Yb2P [R-3m, no. 166] by PBEsol with Hubbard-I f levels → theoretical gap in the Hubbard-I limit, where it is zero or a 4f level sets it 0.0 eV
SnEuCl4 [P4/mmm, no. 123] by PBEsol with Hubbard-I f levels → theoretical gap in the Hubbard-I limit, where it is zero or a 4f level sets it 3.1 eV